[transition-state theory on rev-vdW-DF2//r2SCAN+rVV10] amorphous SiO2 with 4.1×10¹⁴ OH/cm², reaction O-H* + Ru(tmm)(CO)3 → O-Ru(CO)3(tmm·H)* (Ru(tmm)(CO)3 = tricarbonyl(trimethylenemethane)ruthenium) at a full inhibitor layer of (3-aminopropyl)triethoxysilane (bound by APTES + H* → SiC7H18NO2* + C2H6O; 1.4 per nm²), 1.45 nm² slab cell, gas phase at 10 Pa (remark: not checked against measurements; an unconfirmed saddle; one patch of a glass that a learned potential made; the product can fall back, so it assumes a further step that takes 1 s; the slab has a lower form; with estimated vibrations): log10 of the net rate per site in s⁻¹, ignoring competing reactions (150 °C) = -21.9, log10 of the net rate per site in s⁻¹, ignoring competing reactions (250 °C) = -20.4, log10 of the net rate per site in s⁻¹, ignoring competing reactions (350 °C) = -19.4